DFT results

Q: What does HSE06 on r²SCAN geometries give for an O atom (bonded to 1 In and 2 Ga; to 2 In and 2 Ga without the defect; 3.77 Å from the defect) at interstitial H (charge +1; as a hydroxyl; nearest metals In at 2.4 Å, In at 2.6 Å, In at 2.7 Å, In at 2.7 Å and Ga at 2.9 Å) in amorphous indium-gallium oxide (2:1 In:Ga) (remark: such values missed their lab check; a learned potential made the glass)?
A: The nuclear quadrupole coupling constant C_Q of ¹⁷O is 4.60 MHz.

Task: estimate the DFT-r2SCAN result for an O atom (bonded to 2 In and 2 Zn at 1.91 to 2.25 Å) in amorphous oxide with a metal composition of In:Ga:Zn = 5:1:3 (pristine, quenched model 4) (remark: such values missed their lab check; a learned potential made the glass).
Answer: nuclear quadrupole coupling constant C_Q of ¹⁷O -2.37 MHz and asymmetry parameter η of the electric field gradient tensor 0.81

Task: estimate the DFT-r2SCAN result for the complex of substitutional Cu_Al with off-centre F_Al in aluminium (Fm-3m) (4.26 Å pair in a 108-site cell, parent sites 2.82 Å apart, no host atom common to both first shells, F–Al coordination number 3) (remark: this method missed its lab check on indium's pairs in Cu and Ag; may include binding to the vacancy beside F; may not be converged with the k-mesh).
Answer: E_bind (> 0 attractive, < 0 repulsive) 0.005 eV

Task: estimate the CCSD(T)//ωB97X-D3(BJ) result for gaseous SnF3I (name: trifluoroiodotin) (remark: not checked against measurements).
Answer: vertical ionization energy 11.14 eV, adiabatic ionization energy 10.63 eV and electron affinity (adiabatic) 2.54 eV

Q: What does B2GP-PLYP-D3(BJ)//ωB97X-D3(BJ) give for the gas-phase dissociative ionization e⁻ + AlCl(NCO) → AlCl⁺ + NCO + 2 e⁻ (remark: not checked against measurements)?
A: The thermochemical threshold at 0 K is 12.43 eV.

Task: estimate the HSE06 on r²SCAN geometries result for a single Ru interstitial in amorphous SiO2 containing one OH group for every six Si atoms (averaged over cells with only the lowest-energy site of each counted) (remark: not checked against measurements; the glass is a bond-switching model).
Answer: (2+/3+) level relative to the valence band maximum 0.20 eV, (+/2+) level relative to the valence band maximum 2.68 eV, (0/+) level relative to the valence band maximum 4.15 eV and (−/0) level relative to the valence band maximum 5.67 eV

Q: What does HISS + transition-state theory with a kT/h prefactor give for an N dangling bond (backed by two Si) near the interface of Si3N4 on Si(001) (1.6 Å into the amorphous Si3N4 from interface 2, total charge 0, reaction: N• + H2 → N-H + H) (remark: one path at one site in one model; the bonds that change differ from those named; the released atom ends up bonded, not free; a carrier stays in the bands, so the reacting atoms have another charge; not checked against measurements)?
A: The log10(k_f/s⁻¹) with zero-point energy correction at 125 °C is 8.7, the log10(k_f/s⁻¹) with zero-point energy correction at 400 °C is 10.7, the log10 k_r (s⁻¹, ZPE-corrected, T = 125 °C) is 6.2 and the log10 k_r (s⁻¹, ZPE-corrected, T = 400 °C) is 9.2.

Task: estimate the B3LYP-D4/C-PCM result for the fourth transition state in the aqueous cleavage of the Si-N bond of Si(NH2)(OH)2-NHSiH3 (a cluster model of silicon nitride) by HF2⁻ (3 further explicit waters, etchant at 1 mol/L, associative path; at this point: Si-N breaks).
Answer: distance between the central Si and the leaving N 2.437 Å and absolute value of the imaginary frequency 164 cm-1